First-principles data

At the HSE06 level, ZrTiBr4 in Cm shows a maximum absolute local magnetic moment on Ti (atomic-sphere integration) of 1.39 μ_B.
According to r2SCAN, Hf3Zr3FeGa2 in #189 has a DOS(EF) (with SOC) of 0.94 per eV per atom.
According to r2SCAN, LiPt2Al in #139 has a volume per atom of 13.3 Å^3/atom.
According to r2SCAN, Zr6Cu5Zn in #71 has a saturation magnetic polarisation Js of 0.24 T and a DOS spin polarization at EF of -25 %.
At the r²SCAN+U level, Sr3Ca5Mn3Fe5O24 in P1 shows an electronic DOS at the Fermi energy of 0.12 per eV per atom.
According to r²SCAN+rVV10, C6H12CaO12Zn in #15 has a mh* (19° from c*) of 8.2 m0, a m*h,b of 18 m0 and a hole mass 19° off the a-axis of 47 m0.
According to r2SCAN, Ca2MnIr3Ge4 in P-4m2 has a minimum Ir–Ge interatomic distance of 2.47 angstrom, a minimum Mn–Ge interatomic distance of 2.53 angstrom and a minimum Ca–Ge interatomic distance of 3.17 angstrom.
According to r2SCAN, Hf2NiIr in #11 has a real part of the dielectric function at 633 nm of -2.2 and an imaginary part of the dielectric constant at a wavelength of 633 nm of 21.
According to r²SCAN+rVV10, HgCd3Cl8 in #166 has a formation energy per atom of -1.27 eV/atom.
At the r²SCAN+rVV10 shifted to the HSE06 gap level, CuInIBr3 in #1 shows a long-wavelength refractive index of 2.03, an electronic contribution to the dielectric constant of 4.14, a real part of the complex refractive index at 589 nm of 2.14, a long-wavelength birefringence of 0.076, a 589 nm birefringence of 0.106 and a direct absorption onset at α = 1 μm⁻¹ of 2.62 eV.
According to r²SCAN+U, Mn3OF5 in #2 has a formation energy per atom of -2.73 eV/atom.
According to r²SCAN+rVV10, C14H12F2N2O3 in #2 has an energy separation between the two highest valence bands of 0.01 eV.
According to r2SCAN, YBiO4 in #15 has a n(O 2p) per atom summed over filled states of 4.9 and a barycentre of the filled part of the O 2p band referenced to the valence band edge Ev of -1.91 eV.
At the r2SCAN level, Pd6Ag5Sn in #10 shows a plasma frequency of 5.01 eV, an rms band velocity at the Fermi level of 8.14 ×10⁵ m/s, a figure of merit ρ0λ of 16.5 ×10⁻¹⁶ Ω m², an ωp,min of 4.61 eV, a largest principal plasma frequency of 5.70 eV and a ρ0λ along the best axis of 13.1 ×10⁻¹⁶ Ω m².
According to r²SCAN+rVV10, Sr8As5Br in #82 has a mean Sr Bader volume of 20.7 Å³, a mean As Bader volume of 43.7 Å³ and a mean Br Bader volume of 38.1 Å³.
According to r²SCAN+rVV10, lanthanum diiodide in #139 has a magnitude of e²qQ/h at the I site of 57.8 MHz and a highest ν_NQR(I) of 17.3 MHz.